DFT results

[r²SCAN] Cu2GeSiY (space group I4mm): D(E) averaged from about 0.4 eV below to about 0.4 eV above EF = 0.213 states/eV per atom
[r2SCAN+rVV10] CdCl2, 2D slab (remark: doubtful: it includes the strain energy of another functional's geometry): heat of formation = -1.34 eV per atom
[MS2] GeS4Sb2, 2D slab (remark: doubtful): E_vac − E_CBM = 4.90 eV
[GGA-PBEsol] Cd2MgZnTe4 (space group I-4), 1 + 1 superlattice: effective mass of electrons = 0.10 m₀
[r²SCAN] CN2Nb3 (space group P-6m2): D(E) averaged from about 0.4 eV below to about 0.4 eV above EF = 0.366 states/eV per atom
[PET-MAD-S 1.6+D3(BJ) (machine-learned potential)] 1T-SSeSn: GH = 20.51 GPa, Hill-averaged Young's modulus = 52.11 GPa, elastic constant C11 = 116.2 GPa, elastic constant C12 = 41.69 GPa, elastic constant C13 = 14.33 GPa, elastic constant C33 = 35.58 GPa
[WC] AsPTa (space group P4/mmm), superlattice, 1/1 stacking: D(E) averaged from about 0.4 eV below to about 0.4 eV above EF = 0.438 states/eV per atom
[LDA] CHg2Mn6N (space group P4/mmm): D(E) averaged from about 0.4 eV below to about 0.4 eV above EF = 1.045 states/eV per atom, spin polarisation near the Fermi level = -18.97 %, maximum site-projected spin moment = 2.501 μ_B
[r²SCAN] As2Mg3P2Sb2 (space group Cmm2), superlattice, 1/1 stacking: average distance from As to its 5 nearest neighbors = 2.736 angstrom
[GGA-PBEsol] ZrTaN2 (space group C2/m): D(E) averaged from about 0.4 eV below to about 0.4 eV above EF = 0.329 states/eV per atom
[RPBE] MnWSi2 (space group Amm2) (remark: doubtful: it includes the strain energy of another functional's geometry): heat of formation = -0.04 eV per atom
[PET-MAD-S 1.6 (machine-learned potential)] AlGaInN3 (space group Pmm2), superlattice, 1/1 stacking: GH = 96.23 GPa, Hill-averaged Young's modulus = 244.7 GPa
[PBEsol+U] O6Sr2TiZr (space group P4/mmm), superlattice, 1/1 stacking (remark: doubtful): effective mass of electrons = 0.72 m₀
[PBE+D3(BJ)] BiSbSe2Te, sheet, two layers, turned 180°, Se over Sb: theoretical bandgap energy = 0.61 eV
[GGA-PBE] FeMnB2 (space group Pmn21): mean atomic volume = 8.2 Å^3/atom
[r²SCAN] AsGa2P (space group P-4m2): hole eff. mass (directional harmonic avg.) = 0.176 m₀
[HSE06@PBE] BiSbSTe2, sheet: theoretical bandgap energy = 1.24 eV
[rev-vdW-DF2] BrGeI, 2D slab: heat of formation = -0.66 eV per atom
[r²SCAN] chalcopyrite AgInTe2: heat of formation = -0.37 eV per atom; vs measured: formation enthalpy = -123 kJ/mol
[PET-MAD-S 1.6 (machine-learned potential)] GeSiTiZr (space group Pm): Debye temperature from elastic constants = 473.2 K
[r²SCAN] B2FeNi (space group Pmc2_1): D(E) averaged from about 0.4 eV below to about 0.4 eV above EF = 0.358 states/eV per atom
[PBE+D3(BJ)] GaS, sheet, two layers, turned 180°, S over Ga: VBM depth below vacuum = 5.94 eV
[GLLB-SC] HfS6Se2Sn2Zr (space group P3m1), superlattice, 1/1 stacking: effective mass of electrons = 0.61 m₀
[AM05] GaIn2N4Sc (space group R-3m): effective mass of electrons = 0.29 m₀